First-principles data

Q: What does r²SCAN give for GeRh5Si2 (P2/m, #10)?
A: The surface energy of the lowest termination of the easiest face is 1.57 J/m² and the work function of the lowest termination of the easiest face is 4.82 eV.

Task: estimate the r²SCAN result for CuGdSb2 (112) (P4/nmm, #129).
Answer: surface energy 0.80 J/m²

Q: What does HSE give for AgAl3P2Te2 (P-4m2)?
A: The calculated band gap is 1.22 eV.

Q: What does band alignment in G0W0 (on r²SCAN's bands) give for Al2Te5 (20-1) (C2/m, #12)?
A: The ionisation energy by G0W0 at the most stable face is 5.57 eV and the electron affinity by G0W0 is 3.97 eV.